| crystal | space group | case | theory | remark | result | measured |
|---|---|---|---|---|---|---|
| Be2SSe | #122 | at 12 GPa | HISS | - | calculated smallest direct gap 3.881 eV | - |
| AuRaSF | #129 | - | HSE | - | calculated smallest direct gap 1.250 eV | - |
| hexagonal zinc(II) sulfide | - | - | optB88-vdW | - | calculated smallest direct gap 2.156 eV | band gap 3.91 eV (2H, 2 K, gap at Gamma) |
| NaGeAs | #160 | on the lattice of NaGeP | GGA-PBEsol | - | calculated smallest direct gap 1.316 eV | - |
| Al2Ga5SbAs6 | #160 | - | GGA-PBEsol | - | volume per atom 24 Å3/atom | - |
| ZrTi3Ge2 | I4mm | - | GGA-PBEsol | - | volume per atom 17 Å3/atom | - |
| Al3In5Sb8 | #8 | - | MACE-MPA-0 (machine-learned potential) | without LO-TO splitting | highest optical phonon frequency at Γ 289 cm⁻¹ | - |
| PbGe | #25 | - | GGA-PBEsol | - | lowest optical phonon frequency at Γ (imaginary shown as negative) 14.64 cm⁻¹ | - |
| MoV2N3 | #155 | - | vdW-DF-cx | doubtful: it includes the strain energy of another functional's geometry | formation enthalpy -1.4 eV/atom | - |
| Cu2Mg2Ba | #139 | - | HSE03+SOC | - | D(E) averaged from about 0.2 eV below to about 0.2 eV above EF 0.489 states/eV per atom | - |
| HfZr3N | Pm-3m | - | r²SCAN | without LO-TO splitting | highest optical phonon frequency at Γ 476 cm⁻¹ | - |
| Ti3InN | Cmmm | - | r²SCAN | - | electron-phonon resistivity at 300 K 82 micro-ohm cm | - |
| AlZnPO | #29 | - | r²SCAN | - | one-third of the trace of the high-frequency dielectric tensor 6.424; n_avg (long-wavelength limit, mean over directions) 2.535 | - |
| V2NbSi6 | #21 | - | r²SCAN+SOC | - | volume per atom 13 Å3/atom | - |
| GaIn2Sb3 | #36 | - | GGA-PBEsol | - | G_VRH 22.58 GPa; isotropic Young's modulus in the Voigt–Reuss–Hill (VRH) scheme 58.02 GPa; Hill-averaged Poisson ratio 0.285; empirically estimated Vickers hardness 3.409 GPa; polycrystalline longitudinal elastic wave velocity vl 3.642 km/s; speed of sound (shear waves, polycrystal) 1.998 km/s | - |
| Ge2S3 | #148 | -1% uniaxial strain along [0001] | HSE | - | calculated band-gap energy 0.8 eV | - |
| MnBaSO | #11 | - | r²SCAN+rVV10 | doubtful: it includes the strain energy of another functional's geometry | formation enthalpy -2.3 eV/atom | - |
| LaSr2LiSe4 | #10 | - | PET-OMat-S (machine-learned potential) | - | G_VRH 23.98 GPa; isotropic Young's modulus in the Voigt–Reuss–Hill (VRH) scheme 60.16 GPa; Hill-averaged Poisson ratio 0.255; polycrystalline longitudinal elastic wave velocity vl 3.998 km/s; speed of sound (shear waves, polycrystal) 2.294 km/s; Debye temperature ΘD from the average sound velocity 246.9 K | - |
| GaCaN | #129 | - | r²SCAN | - | phonon contribution to the basal-plane electrical resistivity at 300 K 9.797 micro-ohm cm; c-axis electron-phonon resistivity at 300 K 85.56 micro-ohm cm; λ 0.283; electron mean free path λ (300 K) 18.08 nm | - |
| TiTaGe2Si2 | #5 | - | HSE | doubtful: it includes the strain energy of another functional's geometry | formation enthalpy -0.4 eV/atom | - |
| TlKRb2Cl4 | #10 | - | r²SCAN | - | lowest optical phonon frequency at Γ (imaginary shown as negative) 35.74 cm⁻¹; one-third of the trace of the high-frequency dielectric tensor 2.602; n_avg (long-wavelength limit, mean over directions) 1.613 | - |
| Ni2Co3 | R-3m | - | TM | - | magnetic moment 1.3 Bohr magnetons per atom | Co0.6Ni0.4 (alloy, Fm-3m): saturation moment per atom 1.33 μB |
| W3Cu2Al3 | P3m1 | - | EAM (force field) | without LO-TO splitting | highest optical phonon frequency at Γ 279 cm⁻¹ | - |
| Ta3IrGa5 | P-62m | - | r²SCAN | - | formation enthalpy -0.2 eV/atom | - |